{"formula": "YScCd", "sg": "No. 107", "xc": "HSEsol", "lowest zone-centre optic mode frequency (negative when imaginary) [cm-1]": 117.1}